Calculations on Cd2InLiTe4 (I-42m) with r²SCAN+rVV10 yield a magnetization M of 0.00 μ_B/atom. Calculations on InN4TaZr (Ima2) with r2SCAN meta-GGA yield a magnetization M of 0.00 μ_B/atom.